collision theory for hard spheres 5 Å across gives the gas-phase insertion InCl3 + GeH2 → In(GeH2Cl)Cl2 (remark: not checked against measurements; no saddle was found, and the real rate may be far lower; may be far slower at low pressure) an upper-bound log₁₀[k$_∞$(100 °C)/(cm³ molec⁻¹ s⁻¹)] of -9.5, an upper-bound log₁₀[k$_∞$(200 °C)/(cm³ molec⁻¹ s⁻¹)] of -9.5, an upper-bound log₁₀[k$_∞$(300 °C)/(cm³ molec⁻¹ s⁻¹)] of -9.4 and an upper-bound log₁₀[k$_∞$(400 °C)/(cm³ molec⁻¹ s⁻¹)] of -9.4.
collision-limit rate theory on r²SCAN-D4//ωB97X-D3(BJ) gives the gas-phase protolysis In(NH2)2Cl + NH3 → In(NH2)3 + HCl (remark: the same calculation in ωB97M-V missed its lab check on rates; no saddle was found, and the real rate may be far lower) an upper-bound log₁₀[k$_∞$(100 °C)/(cm³ molec⁻¹ s⁻¹)] of -26.1, an upper-bound log₁₀[k$_∞$(200 °C)/(cm³ molec⁻¹ s⁻¹)] of -22.6, an upper-bound log₁₀[k$_∞$(300 °C)/(cm³ molec⁻¹ s⁻¹)] of -20.2 and an upper-bound log₁₀[k$_∞$(400 °C)/(cm³ molec⁻¹ s⁻¹)] of -18.5.
collision-limit rate theory on PW6B95-D3(BJ)//ωB97X-D3(BJ) predicts that the gas-phase protolysis In(NH2)2F + NH3 → In(NH2)3 + HF (remark: the same calculation in ωB97M-V missed its lab check on rates; no saddle was found, and the real rate may be far lower) has an upper-bound log₁₀[k$_∞$(100 °C)/(cm³ molec⁻¹ s⁻¹)] of -18.9, an upper-bound log₁₀[k$_∞$(200 °C)/(cm³ molec⁻¹ s⁻¹)] of -16.9, an upper-bound log₁₀[k$_∞$(300 °C)/(cm³ molec⁻¹ s⁻¹)] of -15.5 and an upper-bound log₁₀[k$_∞$(400 °C)/(cm³ molec⁻¹ s⁻¹)] of -14.6.
collision-limit rate theory on CCSD(T)//ωB97X-D3(BJ) gives the gas-phase protolysis InCl3 + (CH3)3CNH2 → In((CH3)3CNH)Cl2 + HCl (remark: the same calculation in ωB97M-V missed its lab check on rates; no saddle was found, and the real rate may be far lower; the pair may be trapped as a complex) an upper-bound log₁₀[k$_∞$(100 °C)/(cm³ molec⁻¹ s⁻¹)] of -20.3, an upper-bound log₁₀[k$_∞$(200 °C)/(cm³ molec⁻¹ s⁻¹)] of -18.2, an upper-bound log₁₀[k$_∞$(300 °C)/(cm³ molec⁻¹ s⁻¹)] of -16.8 and an upper-bound log₁₀[k$_∞$(400 °C)/(cm³ molec⁻¹ s⁻¹)] of -15.8.
collision-limit rate theory on PW6B95-D3(BJ)//ωB97X-D3(BJ) predicts that the gas-phase ligand exchange CuI + Al(CH3)2Cl → CuCl + Al(CH3)2I (remark: not checked against measurements; no saddle was found, and the real rate may be far lower; the pair may be trapped as a complex) has an upper-bound log₁₀[k$_∞$(100 °C)/(cm³ molec⁻¹ s⁻¹)] of -17.7, an upper-bound log₁₀[k$_∞$(200 °C)/(cm³ molec⁻¹ s⁻¹)] of -15.9, an upper-bound log₁₀[k$_∞$(300 °C)/(cm³ molec⁻¹ s⁻¹)] of -14.8 and an upper-bound log₁₀[k$_∞$(400 °C)/(cm³ molec⁻¹ s⁻¹)] of -13.9.
collision-limit rate theory on PW6B95-D3(BJ)//ωB97X-D3(BJ) predicts that the gas-phase protolysis ScCp2Cl + HBr → ScCp2Br + HCl (remark: the same calculation in ωB97M-V missed its lab check on rates; no saddle was found, and the real rate may be far lower) has an upper-bound log₁₀[k$_∞$(100 °C)/(cm³ molec⁻¹ s⁻¹)] of -9.7, an upper-bound log₁₀[k$_∞$(200 °C)/(cm³ molec⁻¹ s⁻¹)] of -9.7, an upper-bound log₁₀[k$_∞$(300 °C)/(cm³ molec⁻¹ s⁻¹)] of -9.7 and an upper-bound log₁₀[k$_∞$(400 °C)/(cm³ molec⁻¹ s⁻¹)] of -9.7.
collision-limit rate theory on CCSD(T)//ωB97X-D3(BJ) predicts that the gas-phase proton-transfer reaction MoOCl$_3$ + H$_2$O$_2$ → MoO(OOH)Cl$_2$ + HCl (remark: the same calculation in ωB97M-V missed its lab check on rates; no saddle was found, and the real rate may be far lower; a second search found a slower path, over a saddle) has an upper-bound log₁₀[k$_∞$(100 °C)/(cm³ molec⁻¹ s⁻¹)] of -9.4, an upper-bound log₁₀[k$_∞$(200 °C)/(cm³ molec⁻¹ s⁻¹)] of -9.4, an upper-bound log₁₀[k$_∞$(300 °C)/(cm³ molec⁻¹ s⁻¹)] of -9.5 and an upper-bound log₁₀[k$_∞$(400 °C)/(cm³ molec⁻¹ s⁻¹)] of -9.5.
collision-limit rate theory on PBE0-D3(BJ)//ωB97X-D3(BJ) gives the gas-phase ligand exchange between Zr(N(CH$_3$)$_2$)4 and AlH$_3$ yielding ZrH(N(CH$_3$)$_2$)3 and AlH$_2$(N(CH$_3$)$_2$) (remark: not checked against measurements; no saddle was found, and the real rate may be far lower; the pair may be trapped as a complex) an upper-bound log₁₀[k$_∞$(100 °C)/(cm³ molec⁻¹ s⁻¹)] of -9.4, an upper-bound log₁₀[k$_∞$(200 °C)/(cm³ molec⁻¹ s⁻¹)] of -9.4, an upper-bound log₁₀[k$_∞$(300 °C)/(cm³ molec⁻¹ s⁻¹)] of -9.3 and an upper-bound log₁₀[k$_∞$(400 °C)/(cm³ molec⁻¹ s⁻¹)] of -9.3.
collision-limit rate theory on ωB97M-V//ωB97X-D3(BJ) gives the gas-phase abstraction Si(CH3)4 + Br → Si(CH2)(CH3)3 + HBr (remark: no saddle was found, and the real rate may be far lower) an upper-bound log₁₀[k$_∞$(100 °C)/(cm³ molec⁻¹ s⁻¹)] of -15.9, an upper-bound log₁₀[k$_∞$(200 °C)/(cm³ molec⁻¹ s⁻¹)] of -13.9, an upper-bound log₁₀[k$_∞$(300 °C)/(cm³ molec⁻¹ s⁻¹)] of -12.6 and an upper-bound log₁₀[k$_∞$(400 °C)/(cm³ molec⁻¹ s⁻¹)] of -11.6.
collision-limit rate theory on PBE0-D3(BJ)//ωB97X-D3(BJ) gives gas-phase SnCl$_2$ + HN(CH$_3$)$_2$ ⟶ Sn(N(CH$_3$)$_2$)Cl + HCl (remark: the same calculation in ωB97M-V missed its lab check on rates; no saddle was found, and the real rate may be far lower) an upper-bound log₁₀[k$_∞$(100 °C)/(cm³ molec⁻¹ s⁻¹)] of -20.9, an upper-bound log₁₀[k$_∞$(200 °C)/(cm³ molec⁻¹ s⁻¹)] of -18.7, an upper-bound log₁₀[k$_∞$(300 °C)/(cm³ molec⁻¹ s⁻¹)] of -17.2 and an upper-bound log₁₀[k$_∞$(400 °C)/(cm³ molec⁻¹ s⁻¹)] of -16.2.
collision-limit rate theory on PW6B95-D3(BJ)//ωB97X-D3(BJ) predicts that the gas-phase proton-transfer reaction Al(CH$_3$O)$_2$Cl + CH$_3$OH → Al(CH$_3$O)$_3$ + HCl (remark: the same calculation in ωB97M-V missed its lab check on rates; no saddle was found, and the real rate may be far lower) has an upper-bound log₁₀[k$_∞$(100 °C)/(cm³ molec⁻¹ s⁻¹)] of -14.1, an upper-bound log₁₀[k$_∞$(200 °C)/(cm³ molec⁻¹ s⁻¹)] of -13.4, an upper-bound log₁₀[k$_∞$(300 °C)/(cm³ molec⁻¹ s⁻¹)] of -12.9 and an upper-bound log₁₀[k$_∞$(400 °C)/(cm³ molec⁻¹ s⁻¹)] of -12.5.
collision-limit rate theory on PBE0-D3(BJ)//ωB97X-D3(BJ) predicts that the gas-phase proton-transfer reaction CuCl + CH$_3$CH$_2$OH → Cu(CH$_3$CH$_2$O) + HCl (remark: the same calculation in ωB97M-V missed its lab check on rates; no saddle was found, and the real rate may be far lower; the pair may be trapped as a complex) has an upper-bound log₁₀[k$_∞$(100 °C)/(cm³ molec⁻¹ s⁻¹)] of -26.9, an upper-bound log₁₀[k$_∞$(200 °C)/(cm³ molec⁻¹ s⁻¹)] of -23.2, an upper-bound log₁₀[k$_∞$(300 °C)/(cm³ molec⁻¹ s⁻¹)] of -20.7 and an upper-bound log₁₀[k$_∞$(400 °C)/(cm³ molec⁻¹ s⁻¹)] of -19.0.
collision-limit rate theory on ωB97M-V//ωB97X-D3(BJ) gives the gas-phase protolysis ScCp2Cl + CH3OH → Sc(CH3O)Cp2 + HCl (remark: this method missed its lab check on rates; no saddle was found, and the real rate may be far lower) an upper-bound log₁₀[k$_∞$(100 °C)/(cm³ molec⁻¹ s⁻¹)] of -17.9, an upper-bound log₁₀[k$_∞$(200 °C)/(cm³ molec⁻¹ s⁻¹)] of -16.3, an upper-bound log₁₀[k$_∞$(300 °C)/(cm³ molec⁻¹ s⁻¹)] of -15.3 and an upper-bound log₁₀[k$_∞$(400 °C)/(cm³ molec⁻¹ s⁻¹)] of -14.6.
collision-limit rate theory on ωB97M-V//ωB97X-D3(BJ) gives gas-phase protolytic ligand exchange between HfF$_4$ and (CH$_3$)$_3$CNH$_2$ forming Hf((CH$_3$)$_3$CNH)F$_3$ and HF (remark: this method missed its lab check on rates; no saddle was found, and the real rate may be far lower) an upper-bound log₁₀[k$_∞$(100 °C)/(cm³ molec⁻¹ s⁻¹)] of -23.7, an upper-bound log₁₀[k$_∞$(200 °C)/(cm³ molec⁻¹ s⁻¹)] of -20.9, an upper-bound log₁₀[k$_∞$(300 °C)/(cm³ molec⁻¹ s⁻¹)] of -19.0 and an upper-bound log₁₀[k$_∞$(400 °C)/(cm³ molec⁻¹ s⁻¹)] of -17.7.
collision theory for hard spheres 5 Å across predicts that the formation of CoH$_2$(SiHCl$_2$)(PF$_3$)$_3$ from CoH(PF$_3$)$_3$ and SiH$_2$Cl$_2$ by gas-phase oxidative addition (remark: not checked against measurements; no saddle was found, and the real rate may be far lower; may be far slower at low pressure) has an upper-bound log₁₀[k$_∞$(100 °C)/(cm³ molec⁻¹ s⁻¹)] of -9.6, an upper-bound log₁₀[k$_∞$(200 °C)/(cm³ molec⁻¹ s⁻¹)] of -9.5, an upper-bound log₁₀[k$_∞$(300 °C)/(cm³ molec⁻¹ s⁻¹)] of -9.5 and an upper-bound log₁₀[k$_∞$(400 °C)/(cm³ molec⁻¹ s⁻¹)] of -9.5.
collision-limit rate theory on PBE0-D3(BJ)//ωB97X-D3(BJ) predicts that the gas-phase proton-transfer reaction RhH$_2$Cl + H$_2$ → RhH$_3$ + HCl (remark: the same calculation in ωB97M-V missed its lab check on rates; no saddle was found, and the real rate may be far lower) has an upper-bound log₁₀[k$_∞$(100 °C)/(cm³ molec⁻¹ s⁻¹)] of -12.0, an upper-bound log₁₀[k$_∞$(200 °C)/(cm³ molec⁻¹ s⁻¹)] of -11.3, an upper-bound log₁₀[k$_∞$(300 °C)/(cm³ molec⁻¹ s⁻¹)] of -10.9 and an upper-bound log₁₀[k$_∞$(400 °C)/(cm³ molec⁻¹ s⁻¹)] of -10.6.
collision-limit rate theory on PBE0-D3(BJ)//ωB97X-D3(BJ) gives gas-phase protolytic ligand exchange between InCl$_3$ and HN(CH$_3$)$_2$ forming In(N(CH$_3$)$_2$)Cl$_2$ and HCl (remark: the same calculation in ωB97M-V missed its lab check on rates; no saddle was found, and the real rate may be far lower; the pair may be trapped as a complex) an upper-bound log₁₀[k$_∞$(100 °C)/(cm³ molec⁻¹ s⁻¹)] of -22.6, an upper-bound log₁₀[k$_∞$(200 °C)/(cm³ molec⁻¹ s⁻¹)] of -19.9, an upper-bound log₁₀[k$_∞$(300 °C)/(cm³ molec⁻¹ s⁻¹)] of -18.2 and an upper-bound log₁₀[k$_∞$(400 °C)/(cm³ molec⁻¹ s⁻¹)] of -17.0.
collision-limit rate theory on PW6B95-D3(BJ)//ωB97X-D3(BJ) predicts that the gas-phase ligand exchange WH2(O)Cl2 + BH3 → WH3(O)Cl + BH2Cl (remark: not checked against measurements; no saddle was found, and the real rate may be far lower) has an upper-bound log₁₀[k$_∞$(100 °C)/(cm³ molec⁻¹ s⁻¹)] of -9.5, an upper-bound log₁₀[k$_∞$(200 °C)/(cm³ molec⁻¹ s⁻¹)] of -9.4, an upper-bound log₁₀[k$_∞$(300 °C)/(cm³ molec⁻¹ s⁻¹)] of -9.3 and an upper-bound log₁₀[k$_∞$(400 °C)/(cm³ molec⁻¹ s⁻¹)] of -9.3.
collision-limit rate theory on PBE0-D3(BJ)//ωB97X-D3(BJ) predicts that the gas-phase protolysis Ru(acac)2(CO)2 + CH3CH(CH3)OH → Ru(CH3CH(CH3)O)(acac)(CO)2 + Hacac (Hacac: acetylacetone (enol), acac: acetylacetonate) (remark: the same calculation in ωB97M-V missed its lab check on rates; no saddle was found, and the real rate may be far lower) has an upper-bound log₁₀[k$_∞$(100 °C)/(cm³ molec⁻¹ s⁻¹)] of -26.1, an upper-bound log₁₀[k$_∞$(200 °C)/(cm³ molec⁻¹ s⁻¹)] of -22.4, an upper-bound log₁₀[k$_∞$(300 °C)/(cm³ molec⁻¹ s⁻¹)] of -19.9 and an upper-bound log₁₀[k$_∞$(400 °C)/(cm³ molec⁻¹ s⁻¹)] of -18.2.
collision-limit rate theory on r²SCAN-D4//ωB97X-D3(BJ) gives the bimolecular gas-phase exchange Ti(CH$_3$)$_2$F$_2$ + Al(CH$_3$)$_3$ → Ti(CH$_3$)$_3$F + Al(CH$_3$)$_2$F (remark: not checked against measurements; no saddle was found, and the real rate may be far lower) an upper-bound log₁₀[k$_∞$(100 °C)/(cm³ molec⁻¹ s⁻¹)] of -12.0, an upper-bound log₁₀[k$_∞$(200 °C)/(cm³ molec⁻¹ s⁻¹)] of -11.3, an upper-bound log₁₀[k$_∞$(300 °C)/(cm³ molec⁻¹ s⁻¹)] of -10.8 and an upper-bound log₁₀[k$_∞$(400 °C)/(cm³ molec⁻¹ s⁻¹)] of -10.5.
collision-limit rate theory on r²SCAN-D4//ωB97X-D3(BJ) predicts that the gas-phase protolysis Co(tmeda)Cl2 + CH3CH(CH3)OH → Co(CH3CH(CH3)O)(tmeda)Cl + HCl (tmeda: tetramethylethylenediamine) (remark: the same calculation in ωB97M-V missed its lab check on rates; no saddle was found, and the real rate may be far lower) has an upper-bound log₁₀[k$_∞$(100 °C)/(cm³ molec⁻¹ s⁻¹)] of -22.7, an upper-bound log₁₀[k$_∞$(200 °C)/(cm³ molec⁻¹ s⁻¹)] of -20.4, an upper-bound log₁₀[k$_∞$(300 °C)/(cm³ molec⁻¹ s⁻¹)] of -18.8 and an upper-bound log₁₀[k$_∞$(400 °C)/(cm³ molec⁻¹ s⁻¹)] of -17.7.
collision-limit rate theory on r²SCAN-D4//ωB97X-D3(BJ) gives the bimolecular gas-phase exchange Ta(CH$_3$)$_2$I$_3$ + Al(CH$_3$)$_3$ → Ta(CH$_3$)$_3$I$_2$ + Al(CH$_3$)$_2$I (remark: not checked against measurements; no saddle was found, and the real rate may be far lower; one step's saddle wasn't found in DFT) an upper-bound log₁₀[k$_∞$(100 °C)/(cm³ molec⁻¹ s⁻¹)] of -9.6, an upper-bound log₁₀[k$_∞$(200 °C)/(cm³ molec⁻¹ s⁻¹)] of -9.5, an upper-bound log₁₀[k$_∞$(300 °C)/(cm³ molec⁻¹ s⁻¹)] of -9.5 and an upper-bound log₁₀[k$_∞$(400 °C)/(cm³ molec⁻¹ s⁻¹)] of -9.4.
collision-limit rate theory on PBE0-D3(BJ)//ωB97X-D3(BJ) gives the gas-phase protolysis HfH3I + H2 → HfH4 + HI (remark: the same calculation in ωB97M-V missed its lab check on rates; no saddle was found, and the real rate may be far lower) an upper-bound log₁₀[k$_∞$(100 °C)/(cm³ molec⁻¹ s⁻¹)] of -35.9, an upper-bound log₁₀[k$_∞$(200 °C)/(cm³ molec⁻¹ s⁻¹)] of -30.3, an upper-bound log₁₀[k$_∞$(300 °C)/(cm³ molec⁻¹ s⁻¹)] of -26.6 and an upper-bound log₁₀[k$_∞$(400 °C)/(cm³ molec⁻¹ s⁻¹)] of -24.0.
collision-limit rate theory on r²SCAN-D4//ωB97X-D3(BJ) predicts that the gas-phase protolysis In(CH3O)2Cl + CH3OH → In(CH3O)3 + HCl (remark: the same calculation in ωB97M-V missed its lab check on rates; no saddle was found, and the real rate may be far lower) has an upper-bound log₁₀[k$_∞$(100 °C)/(cm³ molec⁻¹ s⁻¹)] of -23.4, an upper-bound log₁₀[k$_∞$(200 °C)/(cm³ molec⁻¹ s⁻¹)] of -20.7, an upper-bound log₁₀[k$_∞$(300 °C)/(cm³ molec⁻¹ s⁻¹)] of -18.9 and an upper-bound log₁₀[k$_∞$(400 °C)/(cm³ molec⁻¹ s⁻¹)] of -17.7.